With r²SCAN, we obtain for Mn substituting for Co in KCoO2 (Cmme) (1 in 8) (remark: doubtful: it includes the strain energy of another functional's geometry) a ΔE<sub>sub</sub> of -1.4 eV.
With PET-MAD-S 1.6 (machine-learned potential), we obtain for a Bi<sub>As</sub> center in SrCuNiAs<sub>2</sub> (I-4m2, tetragonal) (on 1 of 10 sublattice sites) a ΔE<sub>sub</sub> of 0.9 eV.